Simulation summary

tetragonal WPd3 [I4/mmm, No. 139], -1% axial strain in the [110] direction by HSE06 → V/N 15 A^3/atom
MoRh6Si [P4/mmm] by r2SCAN → ρ 11.27 g cm⁻³, avg. NN distance rNN 2.676 Å, unit cell dimension a 5.358 Å, unit cell dimension c 3.806 Å, average distance from the Si site to its 12 nearest neighbors 2.685 Å
tetragonal LaYV2O8 [I-4, No. 82] by r2SCAN → V/N 13 A^3/atom
hexagonal Ti2PtPdGa2 [P-6m2, No. 187] by PET-MAD-S 1.6 (machine-learned potential) → bulk modulus B 149 GPa